| Compound | Space group | Method | Mean atomic volume [Å³/atom] |
|---|---|---|---|
| CaLu2ZrS6 | No. 15 | r2SCAN+rVV10 | 24 |